Calculated properties

Compound	Symmetry	Case	Method	Remark	Result	experiment
Cl6Cs2GdY	Fm-3m, cubic	-	r²SCAN	-	formation energy -2.25 eV/atom	-
Heusler Fe2SiV	-	-	GGA-PBE	-	B_0 231 GPa	-
ClF7Sn2	P-4m2, tetragonal	-	r²SCAN+rVV10	-	mass density 4.04 g/cc; signed distance to the hull of all other phases (positive above) 25 meV per atom; cohesive energy per atom 3.92 eV/atom	-
aluminum orthovanadate (AlVO4)	C2/m, monoclinic	-	r²SCAN	-	mass density 3.70 g/cc; signed distance to the hull of all other phases (positive above) 11 meV per atom; cohesive energy per atom 6.12 eV/atom	-
Ba3MnSe5	P6_3/m, hexagonal	-	r²SCAN+rVV10	-	mass density 5.65 g/cc; signed distance to the hull of all other phases (positive above) 38 meV per atom; cohesive energy per atom 4.43 eV/atom	-
Na3LiMn2O6	C2/m	-	r²SCAN+U	the magnetic order is undecided	magnetic moment 0.50 Bohr magnetons per atom	-
BaSrO2	Fd-3m	-	r²SCAN	-	volume per atom 19.2 Å^3/atom	-
Gd2InPt2	P4/mbm, tetragonal	-	r²SCAN	-	magnetic moment 0.00 Bohr magnetons per atom	-
F4ORbTa	C2, monoclinic	-	r²SCAN+rVV10	-	theoretical energy gap 5.18 eV	-
rubidium dihydrogen orthophosphate (RbH2PO4)	I-42d, tetragonal	-	r²SCAN	-	mass density 2.91 g/cc; signed distance to the hull of all other phases (positive above) 10 meV per atom; cohesive energy per atom 4.47 eV/atom	density = 2.8 g/cm³ (tetragonal, single crystal, 298 K)
CaI4Sr	I-4m2, tetragonal	-	r²SCAN+rVV10	-	magnetic moment 0.00 Bohr magnetons per atom	-
Al2BaS6Si	Cc, monoclinic	-	r²SCAN+rVV10	-	formation energy -1.44 eV/atom	-
Au2BaNaSb2	P-3m1, trigonal	-	r²SCAN+rVV10	-	B_0 38 GPa	-
GaInLi2Sn2	P-4m2, tetragonal	-	r²SCAN	-	formation energy -0.27 eV/atom	-
IrLaSe3	Pnma, orthorhombic	-	r²SCAN	-	formation energy -1.21 eV/atom	-
Fe3Li8Pd9	R-3m, rhombohedral	-	r²SCAN	the magnetic order is undecided	magnetic moment 0.46 Bohr magnetons per atom	-
CoFe3O6	P-1, triclinic	-	r²SCAN+U	-	mass density 4.89 g/cc	-
Au3NbTe4	P-43m, cubic	-	PBEsol's bands and phonons, by Fröhlich's formula	-	Fröhlich polaron coupling constant (electron or hole, whichever is larger) 0.3	-
NaLaSe2	R-3m	-	r²SCAN	-	theoretical minimum direct energy gap 3.04 eV	-
GeNiS	Pca2_1, orthorhombic	-	r²SCAN+rVV10	-	magnetic moment 0.00 Bohr magnetons per atom	-
silver metaborate (AgBO2)	I-42d, tetragonal	-	r²SCAN	-	mass density 6.78 g/cc; cohesive energy per atom 5.24 eV/atom	-
Cs2SnZn	Cmcm, orthorhombic	start: r²SCAN	GW (G0W0@r²SCAN)	-	theoretical energy gap 1.30 eV	-
Bi2Br4Hg	C2/m, monoclinic	-	r²SCAN+D4	-	formation energy -0.59 eV/atom	-
GaGe2RbS6	P1, triclinic	-	HSE	-	theoretical energy gap 3.74 eV	-
BeCuF6Tl2	P-1, triclinic	-	r²SCAN	-	mass density 6.31 g/cc; cohesive energy per atom 4.11 eV/atom	-
BaO7Pa2Rb2	I4/mmm, tetragonal	-	PBEsol, harmonic	-	softest optical mode frequency at q = 0 in GGA-PBEsol (negative if unstable) 55 cm⁻¹; ω_max(Γ) (PBEsol, no NAC) 682 cm⁻¹; lowest phonon frequency at cell-doubling q-points (PBEsol, negative if imaginary) -76 cm⁻¹; GGA-PBEsol frequency of the leading phonon instability (negative, 0 if absent) -76 cm⁻¹; PBEsol highest phonon frequency ω_max 776 cm⁻¹	-
NaPbGdCl6	P-1	-	r²SCAN	-	theoretical minimum direct energy gap 3.55 eV	-
Ba2H6Pt	I4/mmm, tetragonal	-	r²SCAN	-	magnetic moment 0.00 Bohr magnetons per atom	-
BaBiLi	Pnma, orthorhombic	-	r²SCAN+rVV10	-	volume per atom 32.0 Å^3/atom	-
F3LiMg	R3c, rhombohedral	-	GGA-PBE	-	volume per atom 10.4 Å^3/atom	-
Al2CrTe4	I4/m, tetragonal	-	HSE	-	theoretical energy gap 2.23 eV	-
HfIr3	P6_3/mmc, hexagonal	-	GGA-PBE	-	formation energy -0.73 eV/atom	-